First-principles data

[r²SCAN+rVV10] rhombohedral BiNi₂Te₂ (space group R3̄m, rhombohedral): electrons per atom (filled shells, Te 5s) = 1.9, band centre from the Fermi level (filled shells, Te 5s) = -11.68 eV, electrons per atom (filled shells, Te 5p) = 4.2, band centre from the Fermi level (filled shells, Te 5p) = -3.46 eV
[DFT (r2SCAN)] monoclinic Sr₈Pt₂In (space group C2/m, monoclinic): electrons per atom (filled shells, Pt 5d) = 9.5, band centre from the Fermi level (filled shells, Pt 5d) = -2.86 eV, electrons per atom (filled shells, In 5s) = 1.7, band centre from the Fermi level (filled shells, In 5s) = -4.99 eV, electrons per atom (filled shells, In 5p) = 3.5, band centre from the Fermi level (filled shells, In 5p) = -0.96 eV
[DFT (r2SCAN)] tetragonal BaCaGe (space group P4/nmm, tetragonal): electrons per atom (filled shells, Ba 5p) = 6.0, band centre from the valence band top (filled shells, Ba 5p) = -13.99 eV, electrons per atom (filled shells, Ge 4s) = 1.7, band centre from the valence band top (filled shells, Ge 4s) = -7.13 eV, electrons per atom (filled shells, Ge 4p) = 4.4, band centre from the valence band top (filled shells, Ge 4p) = -0.87 eV
[r²SCAN+rVV10] triclinic C₁₀H₁₇NO (space group P1̄, triclinic): electrons per atom (filled shells, N 2p) = 3.2, band centre from the valence band top (filled shells, N 2p) = -4.44 eV
[DFT (r2SCAN)] orthorhombic YbAuCd (space group Pnma, orthorhombic): electrons per atom (filled shells, Yb 5d) = 2.1, band centre from the Fermi level (filled shells, Yb 5d) = -3.03 eV, electrons per atom (filled shells, Yb 4f) = 13.8, band centre from the Fermi level (filled shells, Yb 4f) = -0.32 eV, electrons per atom (filled shells, Au 5d) = 9.7, band centre from the Fermi level (filled shells, Au 5d) = -5.01 eV
[DFT (r2SCAN)] Ag2AlGeS4 (space group I-4): electrons per atom (filled shells, S 3p) = 4.7, band centre from the valence band top (filled shells, S 3p) = -4.24 eV
[DFT (r2SCAN)] tetragonal Ca₂Pd₂AgIn₅ (space group P4/mbm, tetragonal): electrons per atom (filled shells, In 5p) = 2.4, band centre from the Fermi level (filled shells, In 5p) = -2.77 eV
[DFT (r2SCAN)] tetragonal Fe₂Pd₉Sb (space group P4/mmm, tetragonal): electrons per atom (filled shells, Sb 5p) = 3.1, band centre from the Fermi level (filled shells, Sb 5p) = -4.88 eV
[DFT (r2SCAN)] tetragonal La₂MgIr₄Sb₃ (space group P4̄m2, tetragonal): electrons per atom (filled shells, Sb 5s) = 1.5, band centre from the Fermi level (filled shells, Sb 5s) = -10.68 eV, electrons per atom (filled shells, Sb 5p) = 3.4, band centre from the Fermi level (filled shells, Sb 5p) = -4.43 eV
[r²SCAN+U+rVV10] Fr2NiCl5 (space group P4/mmm): electrons per atom (filled shells, Ni 3d) = 8.2, band centre from the valence band top (filled shells, Ni 3d) = -3.22 eV, electrons per atom (filled shells, Cl 3p) = 5.6, band centre from the valence band top (filled shells, Cl 3p) = -1.34 eV
[DFT (r2SCAN)] monoclinic CaGdAl₃O₇ (space group P2₁, monoclinic): electrons per atom (filled shells, O 2p) = 5.2, band centre from the valence band top (filled shells, O 2p) = -1.85 eV
[DFT (r2SCAN)] trigonal LiBaPt₂Sn₂ (space group P3̄m1, trigonal): electrons per atom (filled shells, Sn 5p) = 3.0, band centre from the Fermi level (filled shells, Sn 5p) = -3.02 eV
[r²SCAN+rVV10] trigonal Sr₃Te₂S (space group P3̄m1, trigonal): electrons per atom (filled shells, Te 5s) = 1.8, band centre from the valence band top (filled shells, Te 5s) = -9.75 eV, electrons per atom (filled shells, Te 5p) = 5.4, band centre from the valence band top (filled shells, Te 5p) = -1.31 eV, electrons per atom (filled shells, S 3p) = 5.4, band centre from the valence band top (filled shells, S 3p) = -2.04 eV
[DFT (r2SCAN)] rhombohedral Ni₂GaAl₄ (space group R3̄m, rhombohedral): electrons per atom (filled shells, Ni 3d) = 8.9, band centre from the Fermi level (filled shells, Ni 3d) = -2.42 eV, electrons per atom (filled shells, Ga 4s) = 1.1, band centre from the Fermi level (filled shells, Ga 4s) = -6.43 eV, electrons per atom (filled shells, Ga 4p) = 2.2, band centre from the Fermi level (filled shells, Ga 4p) = -3.03 eV
[DFT (r2SCAN)] ZrRhIr2 (space group P4/mmm): electrons per atom (filled shells, Zr 4d) = 3.0, band centre from the Fermi level (filled shells, Zr 4d) = -3.09 eV, electrons per atom (filled shells, Rh 4d) = 8.2, band centre from the Fermi level (filled shells, Rh 4d) = -2.72 eV, electrons per atom (filled shells, Ir 5d) = 7.9, band centre from the Fermi level (filled shells, Ir 5d) = -2.93 eV
[DFT (r2SCAN)] tetragonal La₅AlSn₂ (space group I4/mcm, tetragonal): electrons per atom (filled shells, Sn 5s) = 1.3, band centre from the Fermi level (filled shells, Sn 5s) = -7.16 eV, electrons per atom (filled shells, Sn 5p) = 2.8, band centre from the Fermi level (filled shells, Sn 5p) = -1.90 eV
[r²SCAN+rVV10] C10H11BrN3O3Re (space group P-1): electrons per atom (filled shells, N 2p) = 3.4, band centre from the valence band top (filled shells, N 2p) = -5.31 eV, electrons per atom (filled shells, H 1s) = 0.6, band centre from the valence band top (filled shells, H 1s) = -5.48 eV, electrons per atom (filled shells, Br 4p) = 5.5, band centre from the valence band top (filled shells, Br 4p) = -1.38 eV
[DFT (r2SCAN)] monoclinic YSc₅P₆ (space group C2/m, monoclinic): electrons per atom (filled shells, Y 4d) = 2.1, electrons per atom (filled shells, Sc 3d) = 1.8, electrons per atom (filled shells, P 3p) = 4.1, band centre from the Fermi level (filled shells, P 3p) = -2.49 eV
[DFT (r2SCAN)] Ag2InAl2 (space group P4/mbm): electrons per atom (filled shells, Ag 4d) = 9.7, band centre from the Fermi level (filled shells, Ag 4d) = -5.66 eV, electrons per atom (filled shells, In 5s) = 1.3, band centre from the Fermi level (filled shells, In 5s) = -4.99 eV, electrons per atom (filled shells, In 5p) = 1.9, band centre from the Fermi level (filled shells, In 5p) = -3.92 eV
[DFT (r2SCAN)] tetragonal Y₄MgSe₅ (space group I4/m, tetragonal): electrons per atom (filled shells, Y 4d) = 2.2, electrons per atom (filled shells, Se 4p) = 4.8, band centre from the Fermi level (filled shells, Se 4p) = -5.21 eV
[DFT (r2SCAN)] Ho2CoGa8 (space group P4/mmm): electrons per atom (filled shells, Ga 4p) = 2.0, band centre from the Fermi level (filled shells, Ga 4p) = -3.63 eV
[DFT (r2SCAN)] triclinic RaZnP₂O₇ (space group P1̄, triclinic): electrons per atom (filled shells, Zn 3d) = 9.9, band centre from the valence band top (filled shells, Zn 3d) = -3.93 eV, electrons per atom (filled shells, P 3p) = 1.1, band centre from the valence band top (filled shells, P 3p) = -5.13 eV, electrons per atom (filled shells, O 2p) = 5.1, band centre from the valence band top (filled shells, O 2p) = -2.77 eV
[r²SCAN+U+rVV10] tetragonal Rb₂VCl₅F (space group I4mm, tetragonal): electrons per atom (filled shells, F 2p) = 5.5, band centre from the valence band top (filled shells, F 2p) = -4.45 eV
[r²SCAN+U] monoclinic NaUTiO₅ (space group C2/c, monoclinic): electrons per atom (filled shells, O 2p) = 4.7, band centre from the valence band top (filled shells, O 2p) = -2.95 eV
[DFT (r2SCAN)] YCu2Al2 (space group I4/mmm): electrons per atom (filled shells, Y 4d) = 2.1, band centre from the Fermi level (filled shells, Y 4d) = -2.12 eV, electrons per atom (filled shells, Cu 3d) = 9.7, band centre from the Fermi level (filled shells, Cu 3d) = -3.51 eV, electrons per atom (filled shells, Al 3p) = 2.5, band centre from the Fermi level (filled shells, Al 3p) = -3.10 eV
[r²SCAN+rVV10] monoclinic FrZnBr₃ (space group C2/m, monoclinic): electrons per atom (filled shells, Zn 3d) = 10, band centre from the valence band top (filled shells, Zn 3d) = -5.43 eV, electrons per atom (filled shells, Br 4p) = 5.7, band centre from the valence band top (filled shells, Br 4p) = -1.22 eV
[DFT (r2SCAN)] Ti3CrRh2 (space group Cmmm): electrons per atom (filled shells, Ti 3d) = 2.8, band centre from the Fermi level (filled shells, Ti 3d) = -2.28 eV, electrons per atom (filled shells, Cr 3d) = 5.4, band centre from the Fermi level (filled shells, Cr 3d) = -1.28 eV, electrons per atom (filled shells, Rh 4d) = 8.3, band centre from the Fermi level (filled shells, Rh 4d) = -3.60 eV
[r²SCAN+rVV10] triclinic C₉H₁₇B₁₀NO (space group P1̄, triclinic): electrons per atom (filled shells, O 2p) = 4.6, band centre from the valence band top (filled shells, O 2p) = -3.34 eV, electrons per atom (filled shells, N 2p) = 3.7, band centre from the valence band top (filled shells, N 2p) = -6.22 eV
[DFT (r2SCAN)] alpha-LiGaO₂: electrons per atom (filled shells, Ga 4s) = 0.5, band centre from the valence band top (filled shells, Ga 4s) = -5.17 eV, electrons per atom (filled shells, Ga 4p) = 0.7, band centre from the valence band top (filled shells, Ga 4p) = -3.19 eV, electrons per atom (filled shells, O 2p) = 5.1, band centre from the valence band top (filled shells, O 2p) = -1.94 eV
[r²SCAN+rVV10] C3H5N5O6 (space group P-1): electrons per atom (filled shells, N 2p) = 2.9, band centre from the valence band top (filled shells, N 2p) = -5.92 eV
[r²SCAN+rVV10] monoclinic TeSe₂ (space group C2, monoclinic): electrons per atom (filled shells, Te 5s) = 1.9, band centre from the valence band top (filled shells, Te 5s) = -11.08 eV, electrons per atom (filled shells, Te 5p) = 3.8, band centre from the valence band top (filled shells, Te 5p) = -3.05 eV, electrons per atom (filled shells, Se 4p) = 4.2, band centre from the valence band top (filled shells, Se 4p) = -3.30 eV
[r²SCAN+rVV10] C18H16O4 (space group P-1): electrons per atom (filled shells, C 2p) = 2.7, band centre from the valence band top (filled shells, C 2p) = -4.94 eV, electrons per atom (filled shells, H 1s) = 0.7, band centre from the valence band top (filled shells, H 1s) = -5.42 eV, electrons per atom (filled shells, O 2p) = 4.4, band centre from the valence band top (filled shells, O 2p) = -3.94 eV